{"formula": "NbTa2C3", "sg": "P-3m1", "xc": "PBEsol", "ρ_calc [g cm⁻³]": 12.39, "mean distance to the closest neighbouring atom [Å]": 2.215, "unit-cell parameter a [Å]": 3.141, "cell length c [Å]": 7.703, "⟨dNN⟩ (Nb site, 6-fold coordination) [Å]": 2.232}